DFT results

r2SCAN+rVV10 predicts that the V_S^{0} defect in 2H-NbS2 (sulfur-rich environment) has a defect formation enthalpy ΔH_f of 2.51 eV.
DD-RSH-CAM gives the V_F defect in α-PbO2-type F2Mg a trap level E_t − E_v (+1/0) of 10.60 eV, a trap depth E_c − E_t (+1/0) of 3.75 eV, a trap level E_t − E_v (0/−1) of 11.82 eV and a trap depth E_c − E_t (0/−1) of 2.53 eV.